Simulation summary

F substituting for Se in InAgSeS (space group Cc, no. 9) was studied in HSE06, where its (+/0) CTL above the VBM equals 1.21 eV and its (+/0) CTL below the CBM equals 0.01 eV.